At the r2SCAN level, KBa2H2I3 (I4mm) shows a volume of 34.8 Å³/atom.
At the r2SCAN level, tetragonal Pd5SnAs (P4/mmm) shows a magnetic moment per atom of 0.00 μB per atom.
According to a constant relaxation time in r2SCAN with spin-orbit coupling, orthorhombic SrCaSn (Pnma) (temperature: 300, doping: 18) has an n-type Seebeck coefficient S at 10¹⁸ cm⁻³ and 300 K (CRTA) of -365 μV K⁻¹ and a Seebeck coefficient at 300 K and a hole concentration of 10¹⁸ cm⁻³ in the constant relaxation time approximation of 475 μV K⁻¹.
At the PBE level, rhombohedral Y2TiSb3 (R-3m) shows a magnetic moment per atom of 0.00 μB per atom.